First-principles data

Q: What does PBEsol on HSE06 geometries give for Mo at an interstitial site in baddeleyite-type hafnium(IV) oxide (charge -3, spin 1/2, about C1 symmetry, nucleus: Hf with 7 O at 2.04 to 2.25 Å, 4.4 Å from the atom with the most spin) (remark: hardly checked against measurements for such a metal; this charge is never the stable one; the orbital term is left out, and may be large; the isotropic part lacks core polarization)?
A: The A_iso(¹⁷⁷Hf) is 15.7 MHz and the ¹⁷⁷Hf dipolar HFC A_dip (A∥ = A_iso + 2A_dip) is 0.90 MHz.

Task: estimate the DFT (r2SCAN) result for interstitial H in a non-crystalline In-Ga-Zn mixed oxide (In:Ga:Zn = 3:2:1 by moles of metal) (defect charge -1, H bridging In and Ga at 1.79 and 1.91 Å respectively, H to nearest O 2.29 Å) (remark: a learned potential made the glass; this method's wavenumbers just missed their lab check).
Answer: highest harmonic vibrational frequency of H 1588 1/cm and net charge on H by Bader partitioning -0.44 e

Q: What does transition-state theory on rev-vdW-DF2//r2SCAN+rVV10 give for bis(cyclopentadienyl)dihydridomolybdenum adsorbed on a full inhibitor layer of bis(dimethylamino)dimethylsilane (bound by SiMe2(NMe2)2 + H* → SiC4H12N* + C2H7N; 1.8 per nm²), less one molecule per cell, on amorphous Al2O3 surface with an OH density of 7.2 nm⁻² (1.11 nm² surface unit cell, gas-phase pressure of 10 Pa) (remark: not checked against measurements; one patch of a glass that a learned potential made; the slab has a lower form; with estimated vibrations)?
A: The log10 θ_mol,eq (fractional, non-reactive) at 250 °C is -4.1.

Task: estimate the rev-vdW-DF2 result for adsorbed SiH3N(C(CH3)(NCH(CH3)2))(CH(CH3)2) on CoSi(100) (Co/Si termination) (remark: some starts fell apart, so it may be short-lived).
Answer: maximum C-N bond length within the adsorbate 1.54 angstrom, nitrogen–silicon bond length in the adsorbate 1.93 angstrom and maximum Si-H bond length within the adsorbate 1.82 angstrom